DFT results

Ni(111) deposited on Zr-ended SrZrO$_{3}$(010)
functional: r2SCAN+rVV10 with HSE06 band edges
electron barrier: 2.18 eV

Mg$_{0.7}$Al$_{0.3}$O$_{1.15}$/GaSb
functional: r2SCAN with hybrid band edges
remark: a learned potential made the glass; this method failed its lab check
electron barrier: 2.157 eV
hole barrier: 3.474 eV

NiSi$_{0.5}$Ge$_{0.5}$(10$\bar{1}$) ∥ Si$_{0.5}$Ge$_{0.5}$(111) interface
functional: r2SCAN
remark: an idealized interface; this method failed its lab check
electron barrier: 0.35 eV
hole barrier: 0.25 eV

TiAl(101)/Al$_{2}$TiO$_{5}$(011) contact
functional: r2SCAN+rVV10 with HSE06 band edges
remark: this method failed a lab check: a barrier's change between two metals on one substrate
electron barrier: 0.58 eV
hole barrier: 4.14 eV

tetragonal YSi$_{2}$(001)/Nd$_{2}$O$_{2}$Se(01$\bar{1}$1) contact
functional: r2SCAN+rVV10 with HSE06 band edges
remark: this method failed a lab check: a barrier's change between two metals on one substrate; 4f levels left out
electron barrier: 0.93 eV
hole barrier: 2.05 eV

PdCu3 on InAs(110)
functional: r2SCAN with HSE06 band edges
remark: this method failed its lab check
electron barrier: -0.43 eV
hole barrier: 0.68 eV

amorphous CaSiO3 on 4H-SiC
functional: r2SCAN with hybrid band edges
remark: a learned potential made the glass; this method failed a lab check: barrier for electrons
electron barrier: 1.632 eV

TiB(001)/rhombohedral InSe(0001) contact
functional: r2SCAN+rVV10 with HSE06 band edges
remark: this method failed a lab check: a barrier's change between two metals on one substrate
electron barrier: 0.58 eV
hole barrier: 0.54 eV

P6/mmm YB2(10-11) on Pn-3m Ag2O(110)
functional: r2SCAN+rVV10 with HSE06 band edges
remark: this method failed a lab check: a barrier's change between two metals on one substrate
electron barrier: 0.08 eV
hole barrier: 0.95 eV

Si(100) contacted by TiSi, with segregated S
functional: r2SCAN with HSE06 band edges
remark: this method failed its lab check
electron barrier: 0.47 eV
hole barrier: 0.65 eV

ZnTe(001) contacted by Rh
functional: r2SCAN with HSE06 band edges
remark: this method failed a lab check: a barrier's change between two contacts on one III–V crystal; this method failed a lab check: a barrier's change between two nitrides or other such compounds on Si or Ge
electron barrier: 1.41 eV
hole barrier: 0.55 eV

ThSe(100)/Hf$_{2}$N$_{2}$S(0001) contact
functional: r2SCAN+rVV10 with HSE06 band edges
remark: this method failed a lab check: a barrier's change between two metals on one substrate
electron barrier: -0.13 eV
hole barrier: 1.88 eV

Hf$_{0.8}$Zr$_{0.2}$O$_{1.22}$N$_{0.52}$/GaN
functional: r2SCAN with hybrid band edges
remark: a learned potential made the glass; this method failed a lab check: barrier for electrons
electron barrier: 0.976 eV

SiO$_{2}$/4H-SiC
functional: r2SCAN with hybrid band edges
remark: a learned potential made the glass; this method failed a lab check: barrier for electrons
electron barrier: 3.17 eV
expt.: the interface of SiO2 with SiC (4H): conduction band offset 2.7 eV (SiO2's edge is the higher)

3C-SiC(100) contacted by HfGa$_{3}$
functional: r2SCAN with HSE06 band edges
remark: this method failed its lab check
electron barrier: 0.49 eV
hole barrier: 1.73 eV

hexagonal La(0001)/AlAs(110) contact
functional: r2SCAN+rVV10 with HSE06 band edges
remark: this method failed a lab check: a barrier's change between two metals on one substrate
electron barrier: 0.69 eV
hole barrier: 1.29 eV

TiSi(001)/Si(111) contact with B dopant atoms on interfacial Si sites, 1.95×10¹⁴ per cm²
functional: r2SCAN
remark: another sort of site lies lower; a lone dopant may differ; an idealized interface; this method failed its lab check
electron barrier: 0.65 eV
hole barrier: 0.12 eV

ThP(100)/ScAuSn(100) contact
functional: r2SCAN+rVV10 with HSE06 band edges
remark: this method failed a lab check: a barrier's change between two metals on one substrate
electron barrier: 0.31 eV
hole barrier: -0.15 eV

AlN(000$\bar{1}$) contacted by NbSi$_{2}$
functional: r2SCAN with HSE06 band edges
remark: this method failed its lab check
electron barrier: 2.11 eV
hole barrier: 3.50 eV

InP(110) contacted by RhSn$_{2}$
functional: r2SCAN with HSE06 band edges
remark: this method failed its lab check
electron barrier: 0.27 eV
hole barrier: 1.07 eV

Nb(110) deposited on LiYF$_{4}$(112)
functional: r2SCAN+rVV10 with HSE06 band edges
electron barrier: 3.52 eV

ZrTe3 on Si(110)
functional: r2SCAN with HSE06 band edges
remark: this method failed its lab check
electron barrier: 0.32 eV
hole barrier: 0.79 eV

Si(100) contacted by Ti$_{5}$Si$_{3}$, with segregated Te
functional: r2SCAN with HSE06 band edges
remark: this method failed its lab check
electron barrier: 0.27 eV
hole barrier: 0.85 eV

Ge(110) contacted by CaGe
functional: r2SCAN with HSE06 band edges
electron barrier: 0.64 eV
hole barrier: 0.01 eV